First-principles data

r2SCAN predicts that TiSbS$_{2}$ (space group R$\bar{3}$m, no. 166) has an interband ε2 (0.5 eV) of 23, an interband ε2 (0.75 eV) of 22, an interband ε2 (1 eV) of 32, an interband ε2 (1.25 eV) of 18, an interband ε2 (1.5 eV) of 14 and an interband ε2 (2 eV) of 10.